DFT results

crystal; symmetry; system; method; result
CsLaS2; R-3m, no. 166; -; DD-r2SCANH with spin-orbit coupling; theoretical energy band gap 4.03 eV
Na2Pb2O3; I213; -; DD-r2SCANH with spin-orbit coupling; theoretical energy band gap 1.70 eV
RbNa2As; Fm-3m; -; HSE06; theoretical energy band gap 1.15 eV
Na3Al3Sb4; I-43d; start: r²SCAN; G₀W₀@r2SCAN; "G0W0-corrected r2SCAN minimum direct band gap 1.16 eV; lowest direct bandgap relative to the fundamental bandgap (one-shot GW from r2SCAN) 0.18 eV"
CdB2O4 (cadmium metaborate); P21/c, no. 14; -; a learned potential, harmonic, on a structure that the potential relaxed and DFT didn't; "lowest zone-center optical phonon frequency (MLIP, imaginary shown as negative) 81 cm⁻¹; ML-potential frequency of the top Gamma-point phonon excluding the LO shift 1486 cm⁻¹; minimum phonon frequency over cell-doubling q-points with a machine-learned interatomic potential (negative values denote imaginary frequencies) 43 cm⁻¹; most negative phonon frequency (MLIP, 0 if no imaginary modes) 0 cm⁻¹; maximum phonon frequency (machine-learning potential) 1637 cm⁻¹; average vibrational frequency calculated with a machine-learned force field 584 cm⁻¹"
Cs2Co2O3(O2); P21/c, no. 14; -; r2SCAN+U; formation enthalpy -1.25 eV atom⁻¹
V3SBr7; P3m1, no. 156; -; r2SCAN+U+rVV10; V/N 25.5 A^3/atom
AgMn(SO4)2; C2/m, no. 12; -; r2SCAN+U; V/N 12.8 A^3/atom